Nb2RaFr2O7 (C2/m) by DFT-r2SCAN => mean Bader atomic volume of francium 36.4 Å3, mean Bader atomic volume of radium 23.5 Å3, mean Bader atomic volume of niobium 9.4 Å3, mean Bader atomic volume of oxygen 14.0 Å3
Bi2AuBa5O (P4/mmm) by r²SCAN+rVV10 => mean Bader atomic volume of barium 30.1 Å3, mean Bader atomic volume of gold 52.6 Å3, mean Bader atomic volume of bismuth 59.1 Å3, mean Bader atomic volume of oxygen 16.8 Å3
YMg2Ag2 (P-3m1) by DFT-r2SCAN => mean Bader atomic volume of yttrium 18.2 Å3, mean Bader atomic volume of magnesium 9.4 Å3, mean Bader atomic volume of silver 39.4 Å3
FeCuBr2Cl2 (P1) by r²SCAN+U+rVV10 => mean Bader atomic volume of copper 14.5 Å3, mean Bader atomic volume of iron 12.1 Å3, mean Bader atomic volume of bromine 34.1 Å3, mean Bader atomic volume of chlorine 29.7 Å3
Fe3OF5 (P21) by r²SCAN+U => mean Bader atomic volume of iron 9.2 Å3, mean Bader atomic volume of oxygen 14.2 Å3, mean Bader atomic volume of fluorine 12.9 Å3
CuPtY2 (P21/m) by DFT-r2SCAN => mean Bader atomic volume of yttrium 16.4 Å3, mean Bader atomic volume of platinum 31.7 Å3, mean Bader atomic volume of copper 23.1 Å3
CrTi2Ge6 (C222) by DFT-r2SCAN => mean Bader atomic volume of titanium 10.5 Å3, mean Bader atomic volume of chromium 11.9 Å3, mean Bader atomic volume of germanium 17.8 Å3
Pt3Sr (R-3m) by DFT-r2SCAN => mean Bader atomic volume of strontium 16.7 Å3, mean Bader atomic volume of platinum 20.1 Å3
Al4Pt2Sc (Pnma) by DFT-r2SCAN => mean Bader atomic volume of scandium 11.7 Å3, mean Bader atomic volume of platinum 35.4 Å3, mean Bader atomic volume of aluminum 8.5 Å3
nickel titanium oxide (NiTiO3) (P1) by r²SCAN+U => mean Bader atomic volume of nickel 8.8 Å3, mean Bader atomic volume of titanium 6.9 Å3, mean Bader atomic volume of oxygen 11.6 Å3
TlCsGeOSe2 (C2/m) by r²SCAN+rVV10 => mean Bader atomic volume of cesium 38.0 Å3, mean Bader atomic volume of thallium 32.4 Å3, mean Bader atomic volume of germanium 12.5 Å3, mean Bader atomic volume of oxygen 17.2 Å3, mean Bader atomic volume of selenium 38.6 Å3
Pd8ZrMg2 (C2/m) by DFT-r2SCAN => mean Bader atomic volume of magnesium 5.6 Å3, mean Bader atomic volume of zirconium 12.4 Å3, mean Bader atomic volume of palladium 18.6 Å3